{"formula": "gaseous CoH(CO)2⁺", "case": "doublet, cation of: dicarbonylhydridocobalt", "xc": "ωB97X-D3(BJ)", "cobalt–hydrogen distance [angstrom]": 1.439, "centre-to-ligand Co–C distance [angstrom]": 1.893, "bond angle ∠(C–Co–C) [°]": 166, "C–Co–H angle [°]": 83}